Computed values

(0001)-oriented β-Si3N4 with surface concentrations of 6.0 × 10¹⁴ NH2/cm² and 6.0 × 10¹⁴ NH/cm², Cl atom (in Cl4Si2; bonded to Si; Cl-Si 2.11 Å; one of 3 alike) of the adsorbed product of the step N-H* + N-Si(SiCl3)Cl2* → (N)2Si(SiCl3)Cl* + HCl (earlier: Si2Cl6 binds at N-H and loses Cl as HCl; SiCl3 = trichlorosilyl), surface concentration Γ = 0.67 nm⁻² by HSE06 ΔSCF on r²SCAN+rVV10 geometries (remark: not checked against measurements; the product may have lower forms) => ΔBE(Cl 2p3/2) vs. Cl bonded to Si in Si2Cl6(g) -3.29 eV